With ωB97X-D3(BJ), we obtain for gaseous ReCl2⁺ (quintet, cation of: rhenium dichloride) a centre-to-ligand Re–Cl distance of 2.157 Å and a Cl–Re–Cl interatomic angle of 120 deg. With PBE0-D3(BJ), we obtain for gaseous ReCl (remark: a ground state's spin is unsure) a Re-Cl bond distance, center to ligand of 2.178 Å, a q_IAO of the central Re of 0.28 e and a net atomic charge of the central rhenium atom by Bader partitioning of 0.47 e.